Task: estimate the DFT-HSE06 result for AuLaBaTe<sub>2</sub>S(130) in Cmcm (top layer Au, then S, from the bulk band edges).
Answer: ionization potential 4.45 eV

Task: estimate the DFT-HSE06 result for the (100) surface of CsOH·3H2O in P21/c (ending in half a plane of H over half a plane of O, half a plane of H and 2 H, from the bulk band edges).
Answer: ionization potential 7.61 eV

Q: What does DFT-HSE06 give for ordered Ga<sub>0.25</sub>Al<sub>0.75</sub>N(100) in Pmn2<sub>1</sub> (top layer Al<sub>2</sub>N<sub>2</sub>, then GaAlN<sub>2</sub>, from the bulk band edges)?
A: The ionization potential is 6.66 eV.

Q: What does DFT-r2SCAN give for Bi<sub>2</sub>PdFeZr<sub>2</sub>(001) in I-42d (top layer FePd, then Zr<sub>2</sub>Bi<sub>2</sub>, from the bulk band edges)?
A: The ionization potential is 4.07 eV.

Task: estimate the r2SCAN+U result for Ta<sub>2</sub>NiMg<sub>2</sub>O<sub>8</sub>(001) in C2/c (top layer O, then 2 O, from the bulk band edges).
Answer: ionization potential 7.18 eV

Task: estimate the DFT-HSE06 result for SnHfBa<sub>2</sub>O<sub>6</sub>(110) in Fm-3m (top layer half a layer of O, then Ba<sub>2</sub>HfSnO<sub>2</sub>, from the bulk band edges).
Answer: ionization potential 7.37 eV

Q: What does DFT-r2SCAN give for CuBiLa<sub>2</sub>S<sub>5</sub>(001) in Pnma (top layer Cu, then S, from the bulk band edges)?
A: The ionization potential is 5.14 eV.

Q: What does DFT-r2SCAN give for the (100) face of rubidium auride (RbAu) in Pm-3m (top layer half a layer of Rb, then Au, from the bulk band edges) (remark: The ionisation energy lies outside the usual range, so it may be wrong)?
A: The ionization potential is 1.61 eV.